Calculated properties

Compound, Symmetry, Method, Remark, Result
NbLiBr3, P6_3/mmc, DFT (r2SCAN), doubtful, D(E) averaged from about 0.2 eV below to about 0.2 eV above EF 0.407 states/eV per atom
CoRh, R-3m, DFT (r2SCAN), -, calculated density 10.69 g/cm3; mean nearest-neighbor separation 2.588 Å; length of lattice vector a 2.632 Å; c 12.57 Å; average Rh-site bond length (12 nearest neighbors) 2.610 Å